RbTiO(PO4) (RTP) [Pna21], O interstitial, Δμ at the growth limit of lowest defect ΔHf by r²SCAN with HSE06 band edges → formation energy with Fermi level at valence band top (charge +3) -1.09 eV, formation energy with Fermi level at valence band top (charge +2) -0.76 eV, formation energy with Fermi level at valence band top (charge +1) 0.46 eV
BaAuScTe3 [C2/m] by r²SCAN+rVV10 → quadrupole coupling size (Au) 105 MHz, highest NQR line (Au) 54.7 MHz
Ba3SrMg2 [P4/mmm] by r²SCAN → states at Fermi level 0.85 per eV per atom, unenhanced Sommerfeld coefficient 12.00 mJ/(mol K²)
Li3CeNp2S6 [C2/m] by r²SCAN → mean Bader charge (Li) 0.91 e, mean Bader charge (Ce) 1.83 e, mean Bader charge (Np) 1.87 e, mean Bader charge (S) -1.38 e
BiGaSe3 [Ama2] by r²SCAN+SOC (remark: The undoped crystal's own electrons and holes change the coefficient by 10 μV/K or more up to 10¹⁸ per cm³ at 900 K, and the second set's often at heavier doping and lower temperature too. Those values hang on the gap, and on giving electrons and holes the same relaxation time. r2SCAN usually makes a gap too narrow. HSE06 gives these bands a gap of 1.48 eV) → undoped Seebeck coefficient (a, 600 K) -146 μV/K
Sr3PaO6 [R-3] by HSE06 → computed band gap 0.45 eV
OsOF3 [Cmcm], Mössbauer signal from 189Os nuclei by r²SCAN+rVV10 → quadrupole coupling (Os) -16.16 mm/s, field gradient Vzz (Os) -22.7 ×10²¹ V/m², field gradient's asymmetry (Os) 0.21
Mn4Co8GeSi3 [R-3m] by r²SCAN+SOC → magnetic anisotropy constant 0.0075 MJ/m³, magnetic anisotropy energy 0.0007 meV per magnetic atom
Ga2GeO5 [Cmcm], substitutional Fe on the Ga site by r²SCAN with HSE06 band edges (remark: further charges may be stable) → transition level below conduction band (0/-1) 0.47 eV
FePtAu2 [P4mm] by r²SCAN+SOC → magnetic anisotropy energy -1.0 meV per magnetic atom
rhombohedral lanthanum aluminium oxide, O vacancy neighboring substitutional Sr on the La site by HSE06 (remark: a level of Sr_La–v_O may be missing) → binding energy (positive if they attract) (Sr_La(0) + v_O(+2) → Sr_La–v_O(+2)) 0.19 eV
C15H12AuNO2 [P-1], Mössbauer signal from 197Au nuclei by r²SCAN+rVV10 → quadrupole splitting (Au) -9.86 mm/s, field gradient Vzz (Au) -92.7 ×10²¹ V/m², field gradient's asymmetry (Au) 0.11
V2WS6 [C2/m] by r²SCAN → Curie Weiss temperature 6.8 K, slowest magnon speed 10 km/s
NiAuAl2 [P4/mmm] by r²SCAN → quadrupole coupling size (Au) 5.08 MHz, highest NQR line (Au) 2.54 MHz
BaTe4O9 [C2/c], substitutional vanadium on the Te site, 8f (0.11, 0.17, 0.28), growth conditions giving the lowest defect formation energy by r²SCAN with HSE06 band edges → formation energy with Fermi level at valence band top (charge +1) -0.89 eV, formation energy with Fermi level at valence band top (charge 0) 1.57 eV, formation energy with Fermi level at valence band top (charge -1) 4.27 eV, formation energy with Fermi level at valence band top (charge -2) 6.97 eV, formation energy with Fermi level at valence band top (charge -3) 10.78 eV
Ba4Pd2Al3 [C2/m] by r²SCAN → field gradient Vzz (Pd) 6.42 ×10²¹ V/m², field gradient's asymmetry (Pd) 0.60, quadrupole coupling size (Pd) 103 MHz, highest NQR line (Pd) 29.0 MHz
FeTi5N6 [C2/m] by r²SCAN+SOC → orbital moments (spins along b, Fe) 0.045 μB, orbital moments (spins along [1 0 0.93], Fe) 0.044 μB
Ba2Sn3O8 [C2/m], Ba on Sn's site, site 4h at 0 0.26 0.5, in the growth that favours it most by r²SCAN with HSE06 band edges (remark: further charges may be stable) → formation energy with Fermi level at valence band top (charge 0) 4.69 eV, formation energy with Fermi level at valence band top (charge -1) 6.04 eV, formation energy with Fermi level at valence band top (charge -2) 7.88 eV
Ce2PH2Cl [P-3m1] by r²SCAN → computed least direct gap 0.73 eV
MnPdAu2 [P4/mmm], 197Au Mössbauer spectrum by r²SCAN → quadrupole splitting (Au) 1.15 mm/s, field gradient Vzz (Au) 9.42 ×10²¹ V/m², field gradient's asymmetry (Au) 0.97
Ag2TeSe2 [C2/m] by r²SCAN+rVV10 → daylight through a 10 nm film 35 %
Zr2AuZn2 [P4/mbm] by r²SCAN → field gradient Vzz (Au) 16.0 ×10²¹ V/m², field gradient's asymmetry (Au) 0.00
Fm-3m PbS(100) on Pnma GaO2H(100) by r²SCAN+rVV10 with HSE06 band edges (remark: this method missed its lab check) → conduction offset (film less substrate) -0.89 eV
Ba2OSe [Pmn21], substitutional Cl on the O site, Δμ at the growth limit of lowest defect ΔHf by r²SCAN+rVV10 with HSE06 band edges (remark: further charges may be stable) → formation energy with Fermi level at valence band top (charge +1) -2.15 eV, formation energy with Fermi level at valence band top (charge 0) 0.73 eV
Bi2NiPtO6 [R3] by r²SCAN+U → rms displacement along one axis at 0 K (Bi) 0.031 Å, rms displacement along one axis at 0 K (Ni) 0.039 Å, rms displacement along one axis at 0 K (Pt) 0.026 Å, rms displacement along one axis at 0 K (O) 0.056 Å
Hf5NbMn6 [Immm] by r²SCAN → magnon bandwidth 547 meV, spin wave stiffness 830 meV Å², exchange stiffness 23 pJ/m
InNbO4(010)/BaI2(101) heterostructure by r²SCAN+rVV10 with HSE06 band edges (remark: this method missed its lab check) → valence offset (film less substrate) -1.81 eV, conduction offset (film less substrate) -0.88 eV
Ba3HfF10 [Cmcm], Ta on Hf's site, in the growth that favours it most by r²SCAN with HSE06 band edges → formation energy with Fermi level in mid gap -1.58 eV
BaIrAl2 [R-3m] by r²SCAN → field gradient Vzz (Ir) 15.3 ×10²¹ V/m², field gradient's asymmetry (Ir) 0.00
TaVFe2 [P4/mmm] by r²SCAN+SOC → magnetic anisotropy constant -1.46 MJ/m³, magnetic anisotropy energy -0.16 meV per magnetic atom
LiFe3O4 [P-1] by r²SCAN+U shifted to the HSE06 gap → direct absorption at 589 nm 9.6 per μm
sillenite Bi12GeO20, substitutional vanadium on the Ge site, Δμ at the growth limit of lowest defect ΔHf by r²SCAN with HSE06 band edges (remark: further charges may be stable) → formation energy with Fermi level at valence band top (charge 0) 0.18 eV